Calculated properties

cubic strontium hafnate (space group No. 221) by PBE0 => formation enthalpy -3.44 eV atom⁻¹ [observed: SrHfO3 (Pnma): formation enthalpy -426.26 kcal/mol (298 K)]